At the PET-OMat-S (machine-learned potential) level, Co7Al [Fm-3m] (-0.75% uniaxial strain along [001]) (remark: without LO-TO splitting) shows a top optical phonon of 366 cm⁻¹.
According to AM05, La2YSnN [P4/mmm] has a volume of 24.3 Å³ per atom.
According to DFT-HSE06, InAl5Sb6 [P3m1] (using the InGa5Sb6 cell parameters) has a calculated band gap of 1.24 eV.
At the DFT-r2SCAN level, Mg2CdZnTe4 [Pmm2] (applied [010]–[100] shear of +1.12%) shows a mean distance to the nearest neighbour of 2.732 Å, a shortest distance from Te to its first shell of neighbours of 2.662 Å and a longest distance from Te to its first shell of neighbours of 2.844 Å.
At the DFT-PBEsol level, Li2CdSnS3Se [Cm] shows a shear modulus (Hill average) of 15.20 GPa, a Young's modulus (Hill average) of 40.34 GPa, a Poisson's ratio (Hill average) of 0.327, a longitudinal speed of sound in a polycrystal of 3.950 km/s and a transverse speed of sound in a polycrystal of 2.001 km/s.
According to HISS, BaSr2Cd [I4/mmm] (remark: without LO-TO splitting) has a top optical phonon of 100 cm⁻¹.
According to revM11, kesterite-type Cu2ZnGeTe4 (remark: doubtful) has a calculated smallest direct gap of 4.742 eV.
According to DFT-r2SCAN, La3P2S [Immm] has an energy of formation of -2.10 eV per atom.
At the MACE-MPA-0 (machine-learned potential) level, Ti4N3 [Cmmm] (uniaxially strained by -0.75% along [010]) shows an energy relative to the unstrained cell of 0.581 meV/atom and a uniaxial stress, positive in tension of -2.288 GPa.
At the MACE-MPA-0 (machine-learned potential) level, Pb2CdS3 [Immm] (remark: without LO-TO splitting) shows a top optical phonon of 217 cm⁻¹.
At the PBEsol+D3(BJ) level, ordered SrS0.25Se0.75 [Cmmm] (remark: doubtful) shows a mean electron mass of 0.39 electron masses.
According to r²SCAN+D3(BJ)-ATM, AgScI4 [I-4] (at 3 GPa) has a calculated band gap of 2.55 eV.
According to SevenNet-0 (machine-learned potential), cesium nitrite [Imm2] has an energy of formation of -1.02 eV per atom. Experiment gives CsNO2 (cubic, Pm-3m) a formation enthalpy of -369.4 kJ/mol (298 K).
According to DFT-PBEsol, Sr2AsBr [R-3m] (+3.6% biaxial strain parallel to (0001), zero out-of-plane strain) has a calculated band gap of 1.29 eV.
At the HISS level, Y2Ir2In [Immm] shows a volume of 21.2 Å³ per atom.
At the DFT-HSE06 level, Ta2V2WCr [P4mm] shows a calculated band gap of 0.00 eV.